Computed values

formula, space group, case, theory, remark, result, experiment
Mn₄C₃O, "Cmmm, orthorhombic", -, PBEsol, -, net magnetic moment μ 1.12 μB per atom, -
AlPTe₂Se₂, "P1, triclinic", -, r2SCAN, -, m_e* 0.59 m_0, -
Cd₃PdGa₃Sn₂, "P-62m, hexagonal", keeping the Mg₃PdGa₃Sn₂ lattice, AM05, doubtful, average DOS within approximately ±0.2 eV of the Fermi level 0.434 states/eV per atom, -
NaSrHgBi, F-43m, -3% biaxial strain in the (001) plane, PET-MAD-S 1.6 (machine-learned potential), -, average volume per atom 29.9 Å³/atom, -
InCuGeS3, Ama2, -, PBEsol, -, ΔE_f -0.34 eV atom⁻¹, -
Cu₂CdSiSe₄, "I-42m, tetragonal", -, M05, -, calculated energy gap 2.47 eV, -
BaNiPb₂, "Cmcm, orthorhombic", -, vdW-DF3-opt1, -, average DOS within approximately ±0.2 eV of the Fermi level 0.707 states/eV per atom, -
SrTiH₄, "R-3m, rhombohedral", under an applied pressure of 2 GPa, r2SCAN+SOC, -, average DOS within approximately ±0.2 eV of the Fermi level 0.322 states/eV per atom, -
TaNbCN, C2/m, -, PBEsol, -, ΔE_f -0.95 eV atom⁻¹, -
Sc₂NiC₄, "Ibam, orthorhombic", -, r2SCAN, -, unit-cell edge length a 7.292 Å; length of lattice vector b 8.948 Å; c 4.792 Å; ρ_calc 4.178 g/cm³; mean distance to the closest neighbouring atom 1.669 Å, -
CoPt₇Ge₄, "Pm, monoclinic", +1% equibiaxial strain in (001), PBEsol, -, unit-cell edge length a 5.713 Å; length of lattice vector b 4.040 Å; c 7.692 Å; ρ_calc 16.04 g/cm³; mean distance to the closest neighbouring atom 2.467 Å; minimum distance from Pt to its nearest neighbors 2.429 Å, -
Cs₃RhO₄, "I4/mmm, tetragonal", -, PBEsol+SOC, -, net magnetic moment μ 0.25 μB per atom, -
C₆F₄BrNO, "P2₁, monoclinic", -, HSE06+D3(BJ), doubtful: it includes the strain energy of another functional's geometry, ΔE_f -0.43 eV atom⁻¹, -
Ba₂AlNbO₆ (barium aluminum niobate), "Fm-3m, cubic", -, HSE06, doubtful, m_e* 0.97 m_0, -
Rb₂K₂CdBi₂, "R-3m, rhombohedral", -, SCAN, doubtful: it includes the strain energy of another functional's geometry, ΔE_f -0.44 eV atom⁻¹, -
Cu₂In₂SSe₃, "P1, triclinic", -, HSE06, -, calculated energy gap 0.87 eV, "CuInS0.5Se1.5 (alloy, I-42d): band gap 1.0 eV (film, spray pyrolysis)"
NbSeBr₂, "C2, monoclinic", -, r2SCAN+rVV10, doubtful: it includes the strain energy of another functional's geometry, ΔE_f -1.05 eV atom⁻¹, -
Mg₂MoO₅, "Cmcm, orthorhombic", under an applied pressure of 5 GPa, PBEsol, -, hole effective mass m_h* harmonically averaged over directions 1.644 m_0, -
C₄H₆As₁₀, "P2₁/c, monoclinic", -, rVV10, -, ΔE_f 0.49 eV atom⁻¹, -
KSbCl₄, "C2/m, monoclinic", -, HSE06+D3(BJ), doubtful, m_e* 0.75 m_0, -
Cs₃SO₄H, "P-43m, cubic", uniaxial strain ε = +2% along [111], HSE06, -, unit-cell edge length a 6.032 Å; ρ_calc 3.752 g/cm³; mean distance to the closest neighbouring atom 2.158 Å; minimum distance from O to its nearest neighbors 1.476 Å; first-shell O bond distance (max.) 1.476 Å; mean transverse normal strain -0.516 %, -
Mn₂PtPdNi₂, "P4/mmm, tetragonal", -, HSE06, -, net magnetic moment μ 1.76 μB per atom, -
Nb2TaAu2, I4/mmm, -, PET-MAD-S 1.6 (machine-learned potential), -, B_0 159 GPa, -
Ti3MoRh2, P-3m1, -, MACE-MPA-0 (machine-learned potential), -, G_VRH 70.81 GPa; Hill-averaged Young's modulus 191.1 GPa; elastic tensor component C11 297.5 GPa; elastic tensor component C12 166.4 GPa; elastic tensor component C13 167.7 GPa; elastic tensor component C33 301.7 GPa, -
V2Sn, I4/mmm, +4.5% biaxial strain in the (001) plane, LDA, -, calculated energy gap 0.00 eV, -
C₁₂H₁₂N₂Te₂, "P-1, triclinic", uniaxial strain ε = +1.5% along [001], r2SCAN+rVV10, -, hole effective mass m_h* harmonically averaged over directions 1.323 m_0; ΔE vs. the undeformed cell 0.058 meV atom⁻¹; uniaxial stress (tension positive) 0.140 GPa, -
Hf₅Ag₃, "P4/mmm, tetragonal", -, PBEsol, -, average volume per atom 19.6 Å³/atom, -
C₆H₅IN₂, "P-1, triclinic", under an applied pressure of 4 GPa, DSH, -, calculated energy gap 2.84 eV, -
Sn₃Pb₅O₈, "I4mm, tetragonal", -, HSE06, -, calculated energy gap 1.48 eV, -
Fe₃Zn, "Fm-3m, cubic", -, SevenNet-l3i5 (machine-learned potential), -, ΔE_f 0.05 eV atom⁻¹, -
KScTe₂, "P6₃/mmc, hexagonal", -, r2SCAN, -, lowest ω_opt(Γ) (< 0 if imaginary) 31.59 cm⁻¹, -
Sn₂CdO₂I₂, "C2/m, monoclinic", keeping the Pb₂CdO₂I₂ lattice, HSE06, -, calculated minimum direct band gap 2.484 eV, -